Simulation summary

Within DFT-r2SCAN, the 60 Zn atoms in a-GaZnO (Ga:Zn = 1:5) (defect-free, melt-quenched sample 4) (remark: not checked against measurements; a learned potential made the glass) is found to have a standard deviation over atoms of the initial-state Zn 1s shift of 0.31 eV, a lowest initial-state Zn 1s binding-energy shift (relative to their mean) of -0.61 eV and a highest initial-state Zn 1s binding-energy shift (relative to their mean) of 0.68 eV.